DFT results

[AM05] Al2B3N5 (I-4m2, No. 119): theoretical electronic band gap = 2.39 eV
[HSE06@PBE] Zn3SSeTe (Imm2, No. 44), uniaxial strain ε = -3% along [010]: theoretical electronic band gap = 1.79 eV
[optPBE-vdW] IrNi3Ge2 (P3m1): theoretical electronic band gap = 0.00 eV
[GGA-PBEsol] Pb4AlLi3La2 (P-4m2, No. 115): theoretical electronic band gap = 0.00 eV
[r²SCAN] Zn2LuYP2O2 (P2/m, No. 10): theoretical electronic band gap = 1.40 eV
[HSE] Al2Ba3Ge2 (Immm, No. 71): theoretical electronic band gap = 0.00 eV
[B1WC] Pt2TiS3Se3 (R3, No. 146), with the lattice vectors of TiSn2S3Se3: theoretical electronic band gap = 1.72 eV
[GGA-PBEsol] Be3HgZn3Te7 (R3m): theoretical electronic band gap = 0.95 eV
[HSE06@PBE] Pt2SnHfSe8 (P2/m, No. 10): theoretical electronic band gap = 0.79 eV
[SCAN] MgCuSTe (P4/mmm), at 3 GPa: theoretical electronic band gap = 0.00 eV
[r²SCAN] In3AuNd (I4mm, No. 107), with the lattice vectors of NdCuIn3: theoretical electronic band gap = 0.00 eV
[r²SCAN] ordered Ba0.5Ca1.5ZnNAs (Pm, No. 6): theoretical electronic band gap = 0.95 eV